First-principles data

formula, space group, system, theory, result
tetragonal Ba₂Nb₅O₉, P4/mmm, "carbon on the oxygen site (CO) (site 1 of 4), 1 of 18 replaced", HSE06 hybrid DFT, density of states within about 0.4 eV of the Fermi level 0.166 states/eV per atom
CsO2Cl, Cmcm, "(100) surface, 16.2 Å film", r2SCAN meta-GGA, electron affinity 2.08 eV